First-principles data

We ran r2SCAN ΔSCF on r2SCAN+rVV10 geometries on a Cl atom (bonded to B, and to Al of the surface; one of 2 alike) of intact adsorbed BCl3 on AlN(0001), with three F for every four top Al atoms (coverage 1.00 per nm²) (remark: its lab check passed, but had no case like this; the slab has an unscreened polarization field; the slab's own field lowers the top's lines by roughly 0.55 eV against the substrate's; a bond of the surface opens) and found that its core-level Cl 2p3/2 binding energy (from the vacuum level of the adsorbate-free surface, calibrated to one measured line) is 206.59 eV.
We ran PBEsol ΔSCF on r2SCAN+rVV10 geometries on a Cl atom (in Cl4HMo; bonded to Mo; 2.3 Å above the adsorbate-free surface's top heavy atom; one of 3 alike) of reacted MoOCl4 (split into Cl4Mo (on H) and O (on Si)) on H–Si(100)(2×1) with one Si–H bond per dimer atom (at a coverage of 0.85/nm²) (remark: its lab check passed, but had no case like this; other products may be lower) and found that its core-level Cl 2p3/2 binding energy (from the vacuum level of the adsorbate-free surface, calibrated to one measured line) is 203.74 eV.
We ran r2SCAN ΔSCF on r2SCAN+rVV10 geometries on a Cl atom (in Cl3W; bonded to W; accepting an H bond from O; one of 3 alike) of the adsorbed product of the step O-H* + O-WCl4* → (O)2WCl3* + HCl (earlier: WCl5 binds at O-H and loses Cl as HCl) on hydroxylated α-Al2O3(0001) (15.3 bridging OH/nm²) (at a coverage of 0.73/nm²) (remark: its lab check passed, but had no case like this; the product may have lower forms; less sure, as electrons probably drifted into a level that the hole pulls down) and found that its core-level Cl 2p3/2 binding energy (from the vacuum level of the adsorbate-free surface, calibrated to one measured line) is 202.33 eV.
We ran r2SCAN ΔSCF on r2SCAN+rVV10 geometries on a Cl atom (bonded to N of the surface) of reacted Cl2 (split into Cl (on Hf) and Cl (on N)) on aminated monoclinic HfO2(001), with 3.8 bridging NH2 and 3.8 bridging OH per nm² (coverage 0.95 per nm²) (remark: its lab check passed, but had no case like this; the surface is metastable, as it has a lower form; other products may be lower; less sure, as electrons probably drifted into a level that the hole pulls down) and found that its core-level Cl 2p3/2 binding energy (from the vacuum level of the adsorbate-free surface, calibrated to one measured line) is 204.39 eV.
When a Cl atom (bonded to Zr of the surface) of intact adsorbed Si2Cl6 on hydroxylated monoclinic ZrO2(-111) surface (4.5 bridging OH/nm²) (at a coverage of 0.75/nm²) is calculated with PBEsol ΔSCF on r2SCAN+rVV10 geometries (remark: its lab check passed, but had no case like this; partly dissociated, with a bond stretched by over 18%; a bond of the surface opens), the core-level Cl 2p3/2 binding energy (from the vacuum level of the adsorbate-free surface, calibrated to one measured line) is 203.17 eV.
We ran RPBE ΔSCF on r2SCAN+rVV10 geometries on a Cl atom (bonded to Ta, and to 2 Co of the surface; one of 2 alike) of intact adsorbed TaCl5 on clean Co(0001) surface (at a coverage of 1.19/nm²) (remark: its lab check passed, but had no case like this) and found that its core-level Cl 2p3/2 binding energy (from the Fermi level, calibrated to one measured line) is 198.90 eV.
When a Cl atom (in ClMoO2; bonded to Mo) of reacted MoO2Cl2 (split into ClHMoO3 (with OH from the slab, with no bond to the surface) and Cl (on Zn)) on hydroxylated wurtzite ZnO(10-10) slab with surface densities of 3.0 terminal OH, 3.0 bridging OH and 3.0 H2O per nm² (at a coverage of 0.75/nm²) is calculated with PBEsol ΔSCF on r2SCAN+rVV10 geometries (remark: its lab check passed, but had no case like this; other products may be lower), the core-level Cl 2p3/2 binding energy (from the vacuum level of the adsorbate-free surface, calibrated to one measured line) is 204.41 eV.
We ran r2SCAN ΔSCF on r2SCAN+rVV10 geometries on a Cl atom (bonded to Ta; Cl-Ta 2.26 Å) of intact adsorbed TaCl5 on bare Ge(100), with buckled dimers (p(2×2)) (coverage 0.78 per nm²) (remark: its lab check passed, but had no case like this; less sure, as electrons probably drifted into a level that the hole pulls down) and found that its core-level Cl 2p3/2 binding energy (from the vacuum level of the adsorbate-free surface, calibrated to one measured line) is 204.32 eV.